When a Ga atom (neighbours O at 1.80, 1.87, 1.87 and 1.88 Å; nearest metal In at 3.09 Å; 2.67 Å from the defect) at interstitial H (charge +1; as a hydroxyl; nearest metals In at 2.6 Å, Ga at 2.7 Å, In at 2.7 Å, In at 3.3 Å and In at 3.4 Å) in amorphous In-Ga-Zn-O (In:Ga:Zn = 10:1:1) is calculated with r2SCAN ΔSCF (remark: not checked against measurements; a learned potential made the glass; includes a lasting rearrangement of the glass; without the cell's charged background, about 0.2 eV higher per unit of positive charge), the gallium 2p core-level binding energy minus its mean value in the film without defects is 0.37 eV. We ran DD-RSH-CAM on Ce on In's site in InAl7N8 [Cm] (an ordered alloy) (remark: not checked against measurements) and found that its 0–0 transition energy for hole capture starting from charge state 0 is 3.28 eV, its E_rel (h⁺ capture at q = 0) is 0.83 eV, its average vibrational quantum for hole capture by a center of charge 0 is 87 meV, its S (Huang–Rhys, lower bound) for h⁺ capture at q = 0 is 9.6, its classical energy barrier for hole capture by multiphonon emission at charge 0 is 1.81 eV and its emission peak energy for radiative hole capture in charge state 0 is 2.45 eV. We ran r2SCAN+rVV10 on layered hexagonal (held flat) AlN with Zn on 8.33% of the cation sites and Ti on 8.33% of the cation sites (clamped to the wurtzite phase's (0001) plane at -3% biaxial strain, one quasi-random Al40Zn4Ti4N48 cell) (remark: not checked against measurements) and found that its energy above the wurtzite film is 598.1 meV per formula unit. We ran ωB97X-D3(BJ) on the reactant complex of the gas-phase ligand exchange TaCp(CO)4 + AlCl3 → TaCl(CO)4 + AlCpCl2 (total electron spin 0) and found that its ΔS with respect to the free reactants at 298 K and 1 bar is -177.9 J/(mol K), its r_O–Al (extra reactant–reactant bond) is 1.93 angstrom, its Mayer bond index of the additional O–Al bond joining the two reactants is 0.56 and its net Hirshfeld charge on the first reactant moiety is 0.30 e. When a Zn atom (bonded to 4 O at 1.95 to 1.96 Å) in amorphous In-Ga-Zn-O (In:Ga:Zn = 1:1:4) (pristine, quenched model 5) is calculated with r2SCAN meta-GGA (remark: such values missed their lab check; a learned potential made the glass), the zinc-67 quadrupolar coupling C_Q is -12.4 MHz and the asymmetry parameter η of the electric field gradient tensor is 0.06. We ran HSE06 hybrid DFT on a V_O–F complex near the m-HfO2(001)/a-SiO2 interface (within non-crystalline SiO2, 0.6 Å from interface no. 1) (remark: one site in one model; includes a wider rearrangement of the stack; its depth differs with its charge; not checked against measurements) and found that its binding energy (positive if bound) relative to interstitial F 4.7 Å into the amorphous SiO2 (Fermi level at the CBM of monoclinic HfO2) is 0.61 eV. We ran PBEsol on HSE06 geometries on the Sc_{Hf}–C_{O} pair in ordered Hf0.5Zr0.5O2 [Pc] (polar orthorhombic phase, Hf and Zr in alternate (001) planes, charge +2, spin 1/2, on the O site with 1 Hf and 2 Zr at a mean 2.11 Å, about C1 symmetry, nucleus: Zr with 7 O at 2.09 to 2.26 Å, 3.21 Å from the atom with the most spin) (remark: the sign means little, as η is near 1) and found that its ⁹¹Zr quadrupole coupling constant CQ is 20.8 MHz. When a vacuum-separated ZrO2 (001) slab containing 6 cation layers and constructed from the monoclinic structure (space group P21/c) (2×1 in-plane supercell, bare slab, 1 Nb replacing Zr plus 1 N replacing O in a 54 Å² cell, dopants in the topmost cation layer) is calculated with r2SCAN+rVV10 (remark: not checked against measurements), the layer-resolved mean bond-vector change on doping, cation layer 1 from the dopant side is 0.09 angstrom, the layer-resolved mean bond-vector change on doping, cation layer 2 from the dopant side is 0.06 angstrom, the layer-resolved mean bond-vector change on doping, cation layer 3 from the dopant side is 0.02 angstrom, the layer-resolved mean bond-vector change on doping, cation layer 4 from the dopant side is 0.00 angstrom, the layer-resolved mean bond-vector change on doping, cation layer 5 from the dopant side is 0.00 angstrom and the layer-resolved mean bond-vector change on doping, cation layer 6 from the dopant side is 0.00 angstrom. We ran RPBE on LiF [Fm-3m] (pure shear stress on the (001) plane in the [110] direction) and found that its true shear stress at a shear strain of 17.5% is 7.12 GPa, its true shear stress at a shear strain of 19.2% is 7.06 GPa and its true shear stress at a shear strain of 21% is 6.58 GPa. When charge-compensated Y-doped tetragonal HfO2 (P42/nmc) with Y on 12.5% of cation sites and vacancies on 3.12% of O sites (epitaxial constraint: polar phase (001), biaxial strain -2%, orientation of lowest energy for this phase, 1 SQS, Hf28Y4O62) is calculated with DFT (PBEsol) (remark: not checked against measurements; the tetragonal cell is distorted, and is tetragonal only on average), the theoretical bandgap (counting any defect levels) is 4.3 eV. When the gas-phase ion-pair formation e⁻ + MoO2(NH2)(iPr-amd) → MoO2(NH2)⁻ + iPr-amd⁺ (rearranged) + e⁻ (iPr-amd: N,N'-diisopropylacetamidinato) is calculated with PBE0-D3(BJ)//ωB97X-D3(BJ) (remark: not checked against measurements), the thermochemical reaction threshold ΔE(0 K) is 7.87 eV. When C on N's site next to Li on Al's site in wurtzite AlN [P63mc] (charge -2, C3v symmetry) is calculated with r2SCAN meta-GGA, the average distance between the defect C atom and 3 neighboring Al atoms is 1.892 angstrom, the average distance between the defect Li atom and 3 neighboring N atoms is 1.995 angstrom and the net spin magnetic moment is 1 μ_B.